Task: estimate the r2SCAN result for La₂CuAsS₅ (space group No. 46) (in the La₂CuSbS₅ lattice) (remark: without LO-TO splitting).
Answer: highest phonon wavenumber at q = 0 (without LO–TO splitting) 380 cm⁻¹

Task: estimate the AM05 result for Be₄Se₃O (space group No. 215).
Answer: frequency of the lowest Γ-point optical mode (negative values denote imaginary frequencies) 144.6 cm⁻¹, mean electronic dielectric constant ε∞ 6.121, long-wavelength refractive index n∞ averaged over polarisation directions 2.474 and signed birefringence (nε − nω) 0.000

Q: What does PET-OMat-S (machine-learned potential) give for NaBaAs (space group P63/mmc)?
A: The volume is 31.5 Å3/atom.

Q: What does LDA give for yttrium orthoniobate (YNbO₄) (space group No. 13)?
A: The electron effective mass is 1.85 m_e.